{"compound": "Nb₄InGaC₂ (niobium indium gallium carbide)", "space_group": "P6̄m2, No. 187", "system": "(0001)-plane biaxial strain: -1.6%", "method": "PET-MAD-S 1.6 (machine-learned potential)", "elastic strain energy [meV per atom]": 6.584, "mean biaxial stress (tension positive) [GPa]": -4.479}
{"compound": "AuNiO₂ (gold nickel oxide)", "space_group": "C2/c, No. 15", "method": "PBEsol", "near-Fermi-level density of states (DOS, window half-width ≈ 0.2 eV) [states/eV per atom]": 0.437, "spin polarisation in the vicinity of the Fermi level [%]": -12.13, "max. atomic spin moment m_s [μ_B]": 0.574}
{"compound": "CdSc₂O₄ (cadmium scandium oxide)", "space_group": "P4̄2m, No. 111", "method": "WC", "ΔE_f [eV per atom]": -2.59}
{"compound": "LiZrCoSi (lithium zirconium cobalt silicide)", "space_group": "P4̄3m, No. 215", "method": "r2SCAN", "volumetric mass density [g/cc]": 5.717, "mean nearest-neighbour (NN) spacing [Å]": 2.566, "unit cell dimension a [Å]": 5.992}